1. KCd3Cl7·4H2O (#11): r2SCAN+rVV10 shifted to the HSE06 gap direct optical absorption onset E_onset at 1 μm⁻¹ 5.30 eV, calculated offset of the absorption onset above the band gap 0.32 eV, direct optical absorption onset E_onset at 10 μm⁻¹ 6.01 eV, direct-transition absorption coefficient α(589 nm) 0.00 per μm, theoretical maximum power conversion efficiency of a 0.5 μm thick solar cell from direct absorption 0.0 %
2. VAlGe (P4/nmm): r2SCAN imaginary part of the interband dielectric function at 0.5 eV 28, imaginary part of the interband dielectric function at 0.75 eV 16, imaginary part of the interband dielectric function at 1 eV 14, imaginary part of the interband dielectric function at 1.25 eV 17, imaginary part of the interband dielectric function at 1.5 eV 17, imaginary part of the interband dielectric function at 2 eV 18